| Crystal | Symmetry | Method | Total magnetic moment per atom [μB per atom] |
|---|---|---|---|
| L12 NbRh3 | - | DFT (r2SCAN) | 0.0 |
| Th2Ta2O9 | C2221 | DFT (r2SCAN) | 0.0 |
| KCa7GaSn6Te7O42 | P3 | r2SCAN+rVV10 | 0.0 |
| KSrHfTaN4 | P4/nmm | DFT (r2SCAN) | 0.0 |
| MnAg5In2 | Pmm2 | DFT (r2SCAN) | 0.5 |
| LiMgMnIn13GaAs16 | C2 | r2SCAN+rVV10 | 0.1 |
| LaHf2NbN4 | R-3m | DFT (r2SCAN) | 0.0 |
| TlCaN | P4/nmm | DFT (r2SCAN) | 0.0 |
| BaY4Ge5 | Cmcm | DFT (r2SCAN) | 0.0 |
| NaAgMoO4 | Imma | DFT (r2SCAN) | 0.0 |
| SrB2O4 | Pbcn | r2SCAN+rVV10 | 0.0 |
| NaLa3GeTe3 | I4132 | r2SCAN+rVV10 | 0.0 |
| Na2Li2Rh4Pd8Ge3Si3 | C2/m | DFT (r2SCAN) | 0.0 |
| RbGaO2 | Pbca | DFT (r2SCAN) | 0.0 |
| HfZrN2 | P4/mmm | DFT (r2SCAN) | 0.0 |
| Hf3Ir4Si4 | Immm | DFT (LDA) | 0.0 |
| KMo2O5 | Pnma | DFT (r2SCAN) | 0.0 |
| NaCu3S2 | Fd-3m | r2SCAN+rVV10 | 0.0 |
| dinickel germanide | P21/m | DFT (r2SCAN) | 0.0 |
| BiAsO3 | P21212 | DFT (r2SCAN) | 0.0 |
| Pt4CuAl | P2/m | DFT (r2SCAN) | 0.0 |
| Pt5SnSb | P4/mmm | DFT (r2SCAN) | 0.0 |
| TlCu14In7Ga6O28 | P-3 | r2SCANh | 0.0 |
| WMoO6 | P21/c | r2SCAN+U+rVV10 | 0.0 |